Simulation summary

Formula & Symmetry & System & Method & Result \\
\hline
W3V2 & C2/m, no. 12 & +1.2% uniaxial strain along [001] & PBEsol & longest V–neighbour distance in the first coordination sphere 3.094 Å; avg. transverse strain ε_T -0.427 % \\
alpha-LiBO2 & - & -1.5% uniaxial strain along [001] & PBEsol & longest O–neighbour distance in the first coordination sphere 1.413 Å; avg. transverse strain ε_T 0.047 % \\